First-principles data

[HSE06] rutile titanium dioxide (P42/mnm, no. 136), F(O)–F(O) pair, charge 0, spin 1, about C2 symmetry, nucleus: Ti with 6 O at 1.87 to 2.03 Å, 2.87 Å from the atom with the most spin, mean of 2 alike (remark: hardly checked against measurements for such a metal; the orbital term is left out, and may be large): dipolar hyperfine constant T for ⁴⁷Ti (A∥ = a_iso + 2T) = -0.51 MHz
[RPBE//rev-vdW-DF2] the reaction CH3OH* → CH2OH* + H* on Ir(111) precovered with 3.1 acac per nm², 1.61 nm² cell, acac: acetylacetonate (remark: the layer has a lower arrangement that the search missed; the search may have missed a lower arrangement of the layer; it binds differently on the clean surface; the clean surface's cell may differ in width): coverage-induced shift of the transition-state energy from its clean-surface value, both relative to the gas phase = 1.47 eV
[DD-r2SCAN] α-alumina, C(i), charge-state-specific ground-state geometry (remark: a doubtful state; not checked against measurements): ε(0/−) − Ev = 5.98 eV, d(ET − EV)/dp, 0/-1 level = 3 meV/GPa, pressure coefficient of EC − ε(0/-1) = 47 meV/GPa
[r2SCAN molecular dynamics] HF-modified H-Si(110) (originally one H on each top Si, 4.8 HF/nm² added), recoil ejection of SiF3 from the surface, SiF3 recoiling as a unit along the outward normal, bound to the surface by 1 Si–Si bond, its Si initially 1.43 Å below the uppermost atom, 1.25 nm² supercell at 0 K (remark: not checked against measurements): outward E_kin of SiF3 after escape (estimate for 5.905 eV recoil) = 0.09 eV
[r2SCAN] alpha-quartz SiO2 (P3221), C on O's site next to P on Si's site, in its lowest form at each charge (remark: not checked against measurements): ε(+/0) − Ev = 2.37 eV, d(ET − EV)/dp, +1/0 level = 9 meV/GPa, pressure coefficient of EC − ε(+1/0) = 84 meV/GPa
[harmonic transition-state theory on RPBE//rev-vdW-DF2] I loss from MoI4* to give MoI3* and I* on the Si-terminated (112) facet of tetragonal-phase MoSi2 already carrying 7.3 H adatoms per nm², A = 1.24 nm² (remark: the surface itself rearranges; the layer rearranges into a higher form than its reference, and a lower one may exist; it may split as it lands; may be too fast, as any rise to the separated fragments isn't counted): log10(kf/s⁻¹) at 200 °C = 10.7, log10(kf/s⁻¹) at 300 °C = 11.0, log10(kf/s⁻¹) at 400 °C = 11.2
[DD-PBE0 on HSE06 geometries] GaAs (gallium arsenide), Si(As)–Zn(Ga) pair, charge -1, spin 1/2, about C3v symmetry, nucleus: Ga with 4 As at 2.45 to 2.46 Å, 6.14 Å from the atom with the most spin, mean of 3 alike (remark: the isotropic part lacks core polarization): ⁶⁹Ga isotropic hyperfine coupling = 7.71 MHz, axial hyperfine coupling constant b of ⁶⁹Ga (with A∥ = a + 2b) = 2.40 MHz
[PBEsol on HSE06 geometries] orthorhombic HfO2 (hafnium oxide) (Pca21, no. 29), Ti(Hf)–Y(Hf) pair, charge 0, spin 1/2, about C1 symmetry, nucleus: O with 1 Ti at 1.88 Å, 1 Hf at 2.22 Å and 1 Y at 2.55 Å, 2.25 Å from the atom with the most spin (remark: a lower, rearranged state exists; the electron may be partly the host's own): isotropic hyperfine interaction with the oxygen-17 nucleus = -29.1 MHz, anisotropic ¹⁷O hyperfine coupling constant b (A∥ = a + 2b) = -53.0 MHz, nuclear quadrupole coupling constant of ¹⁷O = -4.87 MHz, Voronoi atomic spin population ρ = 0.350 electrons
[TASK] H interstitial near the o-Hf0.5Zr0.5O2(100)/a-Al2O3 interface, 3.5 Å from interface 1 in a-Al2O3, bonded to 1 O for q = +1 and to 2 Al for q = -1 (remark: one site in one model; shallow levels aren't counted; its depth differs with its charge): most stable charge state for EF at the valence band maximum of orthorhombic Hf0.5Zr0.5O2 = 1 e, stable charge state (EF at CBM of orthorhombic Hf0.5Zr0.5O2) = -1 e
[HSE06] wurtzite AlN (P63mc), interstitial O, net spin 0 μB at charge 0 and 1 μB at charge -1 (remark: one charge is never the lowest (negative U); such values missed their lab check): energy released on relaxing charge state 0 from the equilibrium geometry of charge state -1 to its own = 2.76 eV
[rev-vdW-DF2] surface step BHOC(CF3)(CHC(CF3)(O))* → BOC(CF3)(CHC(CF3)(O))* + H* on the Rh(100) surface: length of the breaking B-H bond in the transition state = 1.77 Å, imaginary frequency of the transition state (magnitude, rigid slab) = 449 cm-1, q_ads(TS), net Bader charge = -0.83 e, ZPE correction to the forward barrier = -0.06 eV
[PBEsol] Ca-doped wurtzite Zn0.67Mg0.33O with Ca on 4.17% of cation sites, zero external stress, single Zn30Mg16Ca2O48 SQS cell, lowest-lying free (unconstrained) switching path found, 48-f.u. cell (remark: not checked against measurements; its saddle is one of uniform reversal): switching barrier Eb = 52.4 meV per formula unit